Calculated properties

crystal & space group & case & functional & result \\
\hline
MoP & P-6m2 & +4.5% shear strain between [0001] and [11-20] & PET-MAD-S 1.6 (machine-learned potential) & softest optical mode frequency at q = 0 (negative if unstable) 317.4 cm^-1 \\
trigonal HfZrSe$_{3}$Te & P3m1 & - & rVV10 & softest optical mode frequency at q = 0 (negative if unstable) 23.00 cm^-1 \\
trigonal In$_{3}$AlAs$_{2}$Sb$_{2}$ & P3m1 & -2% uniaxial strain along [0001] & PET-OMAD-S (machine-learned potential) & softest optical mode frequency at q = 0 (negative if unstable) 25.68 cm^-1 \\
CaAg4P2 & Cmmm & -1.6% biaxial strain in the (001) plane & GGA-PBEsol & softest optical mode frequency at q = 0 (negative if unstable) 77.74 cm^-1 \\
orthorhombic HfZrN & Pmn2$_{1}$ & - & GGA-PBEsol & softest optical mode frequency at q = 0 (negative if unstable) 51.01 cm^-1; e-ph coupling constant 0.408; electron mean free path (EMFP) at 300 K 5.828 nm \\
rhombohedral CaMnSi$_{2}$O$_{6}$ & R$\bar{3}$ & - & GGA-PBEsol & softest optical mode frequency at q = 0 (negative if unstable) 110.4 cm^-1 \\
ZnGaAlSeS2Te & P1 & - & GGA-PBEsol & softest optical mode frequency at q = 0 (negative if unstable) 72.99 cm^-1; average high-frequency dielectric constant 7.214; zero-frequency electronic refractive index (directional average) 2.686 \\
YbNi4Cd & F-43m & -3% biaxial strain in the (111) plane, other dimensions held & GGA-PBEsol & softest optical mode frequency at q = 0 (negative if unstable) 139.5 cm^-1 \\
triclinic Al$_{2}$SeSCl$_{2}$ & P$\bar{1}$ & - & HSE06+D3 & softest optical mode frequency at q = 0 (negative if unstable) 52.51 cm^-1 \\
Ta2Mo & P-3m1 & - & EAM (force field) & softest optical mode frequency at q = 0 (negative if unstable) 98.31 cm^-1 \\
alpha-BaZrP$_{2}$O$_{8}$ & - & - & GGA-PBEsol & softest optical mode frequency at q = 0 (negative if unstable) 22.98 cm^-1; average high-frequency dielectric constant 3.110; zero-frequency electronic refractive index (directional average) 1.764 \\
HgCd2STe2 & C2 & - & LDA & softest optical mode frequency at q = 0 (negative if unstable) 30.99 cm^-1 \\